DFT results

## RbCrTe2O8 (P-3)
CHGNet 0.3.0 (machine-learned potential) results
elastic constant C44: 10.21 GPa
Poisson's ratio (Hill average): 0.280
longitudinal speed of sound in a polycrystal: 2.982 km/s
transverse speed of sound in a polycrystal: 1.647 km/s
elastic Debye temperature: 208.1 K

## GaCoOsZr (#216)
DFT-PBEsol results
elastic constant C44: 94.27 GPa
Poisson's ratio (Hill average): 0.322
longitudinal speed of sound in a polycrystal: 5.272 km/s
transverse speed of sound in a polycrystal: 2.703 km/s
elastic Debye temperature: 369.2 K

## BaHOI (#186)
SevenNet-0 (machine-learned potential) results
elastic constant C44: 5.77 GPa
Poisson's ratio (Hill average): 0.326
longitudinal speed of sound in a polycrystal: 2.898 km/s
transverse speed of sound in a polycrystal: 1.474 km/s
elastic Debye temperature: 163.1 K

## AlIn2ScN4 (#123)
SevenNet-l3i5 (machine-learned potential) results
elastic constant C44: 101.6 GPa
Poisson's ratio (Hill average): 0.279
longitudinal speed of sound in a polycrystal: 7.084 km/s
transverse speed of sound in a polycrystal: 3.924 km/s
elastic Debye temperature: 572.2 K

## Sc2NbSb (P4/mmm)
PET-OMat-S (machine-learned potential) results
elastic constant C44: 51.86 GPa
Poisson's ratio (Hill average): 0.302

## PtMn3 (#223)
DFT-r2SCAN results
elastic constant C44: 34.69 GPa
largest spin moment on one atom: 3.823 μB
Poisson's ratio (Hill average): 0.316
longitudinal speed of sound in a polycrystal: 4.288 km/s
transverse speed of sound in a polycrystal: 2.225 km/s
elastic Debye temperature: 299.4 K
experimental value: PtMn3 (cubic, Pm-3m): ordered moment 3 μB (for Mn, 77 K)

## HfMoSe3Te (P3m1)
r2SCAN+rVV10 results
elastic constant C44: 15.36 GPa
Poisson's ratio (Hill average): 0.200

## LiRuSe3 (R-3)
SevenNet-l3i5 (machine-learned potential) results
elastic constant C44: 6.69 GPa
Poisson's ratio (Hill average): 0.398
longitudinal speed of sound in a polycrystal: 3.529 km/s
transverse speed of sound in a polycrystal: 1.450 km/s
elastic Debye temperature: 180.4 K

## Ni5Co3Si4 (#156)
SevenNet-l3i5 (machine-learned potential) results
elastic constant C44: 47.16 GPa
Poisson's ratio (Hill average): 0.394
longitudinal speed of sound in a polycrystal: 6.279 km/s
transverse speed of sound in a polycrystal: 2.623 km/s
elastic Debye temperature: 398.5 K

## KCd2Zn2As3 (R-3m)
MACE-MPA-0 (machine-learned potential) results
elastic constant C44: 8.83 GPa
Poisson's ratio (Hill average): 0.306
longitudinal speed of sound in a polycrystal: 3.348 km/s
transverse speed of sound in a polycrystal: 1.768 km/s
elastic Debye temperature: 199.9 K

## Ba3Sc2O7 (I4/mmm)
MACE-MPA-0 (machine-learned potential) results
elastic constant C44: 29.22 GPa
Poisson's ratio (Hill average): 0.316
longitudinal speed of sound in a polycrystal: 5.280 km/s
transverse speed of sound in a polycrystal: 2.739 km/s
elastic Debye temperature: 361.2 K

## Ga3Al4P6As (R3m)
MACE-MPA-0 (machine-learned potential) results
elastic constant C44: 37.63 GPa
Poisson's ratio (Hill average): 0.290
Vickers hardness (empirical estimate): 6.439 GPa
longitudinal speed of sound in a polycrystal: 6.673 km/s
transverse speed of sound in a polycrystal: 3.628 km/s
elastic Debye temperature: 435.7 K

## HgLiCsTe2 (#119)
PET-MAD-S 1.6 (machine-learned potential) results
elastic constant C44: 11.31 GPa
Poisson's ratio (Hill average): 0.240
longitudinal speed of sound in a polycrystal: 2.474 km/s
transverse speed of sound in a polycrystal: 1.446 km/s
elastic Debye temperature: 147.1 K

## AlNi2In (#123)
SevenNet-l3i5 (machine-learned potential) results
elastic constant C44: 34.39 GPa
Poisson's ratio (Hill average): 0.399
longitudinal speed of sound in a polycrystal: 4.650 km/s
transverse speed of sound in a polycrystal: 1.910 km/s
elastic Debye temperature: 267.1 K

## Lu2YAs3 (#139)
SevenNet-l3i5 (machine-learned potential) results
elastic constant C44: 32.68 GPa
Poisson's ratio (Hill average): 0.273
longitudinal speed of sound in a polycrystal: 4.208 km/s
transverse speed of sound in a polycrystal: 2.353 km/s
elastic Debye temperature: 271.0 K

## CoCu2GeTe4 (#121)
PET-OMat-S (machine-learned potential) results
remark: not the ground state
elastic constant C44: 18.19 GPa
Poisson's ratio (Hill average): 0.335
longitudinal speed of sound in a polycrystal: 3.050 km/s
transverse speed of sound in a polycrystal: 1.520 km/s
elastic Debye temperature: 169.9 K

## NiRh2Ge3 (P-3m1)
PET-OMat-S (machine-learned potential) results
elastic constant C44: 1.73 GPa
Poisson's ratio (Hill average): 0.478

## LaY4Sb5 (#87)
MACE-MPA-0 (machine-learned potential) results
elastic constant C44: 22.75 GPa
Poisson's ratio (Hill average): 0.250
longitudinal speed of sound in a polycrystal: 4.146 km/s
transverse speed of sound in a polycrystal: 2.393 km/s
elastic Debye temperature: 251.6 K

## Mg2ScPd9 (R-3m)
MACE-MPA-0 (machine-learned potential) results
elastic constant C44: 12.31 GPa
Poisson's ratio (Hill average): 0.396
longitudinal speed of sound in a polycrystal: 4.360 km/s
transverse speed of sound in a polycrystal: 1.807 km/s
elastic Debye temperature: 234.2 K

## Ru4Ti3Mg (#166), on the lattice of MgTi3Fe4
SevenNet-0 (machine-learned potential) results
elastic constant C44: 74.47 GPa
Poisson's ratio (Hill average): 0.381
longitudinal speed of sound in a polycrystal: 6.915 km/s
transverse speed of sound in a polycrystal: 3.035 km/s
elastic Debye temperature: 431.8 K

## CuTaSi (#194)
SevenNet-0 (machine-learned potential) results
elastic constant C44: 73.01 GPa
Poisson's ratio (Hill average): 0.379
longitudinal speed of sound in a polycrystal: 5.091 km/s
transverse speed of sound in a polycrystal: 2.250 km/s
elastic Debye temperature: 313.8 K

## Co5Al4 (#139)
DFT-r2SCAN results
remark: doubtful: the cell is unstable against strain in DFT
elastic constant C44: 138.8 GPa
Poisson's ratio (Hill average): 0.247
longitudinal speed of sound in a polycrystal: 6.804 km/s
transverse speed of sound in a polycrystal: 3.942 km/s
elastic Debye temperature: 568.9 K

## Ta6CuP2 (P-62m)
PET-MAD-S 1.6 (machine-learned potential) results
remark: doubtful: the cell is unstable against strain in DFT
elastic constant C44: 103.9 GPa
Poisson's ratio (Hill average): 0.299
longitudinal speed of sound in a polycrystal: 4.859 km/s
transverse speed of sound in a polycrystal: 2.601 km/s
elastic Debye temperature: 344.6 K

## ZrMoN2 (#187)
MACE-MPA-0 (machine-learned potential) results
remark: doubtful: it relaxed to a cell whose proportions differ from the given one's by over 8%
elastic constant C44: 116.2 GPa
Poisson's ratio (Hill average): 0.324
longitudinal speed of sound in a polycrystal: 6.526 km/s
transverse speed of sound in a polycrystal: 3.332 km/s
elastic Debye temperature: 497.1 K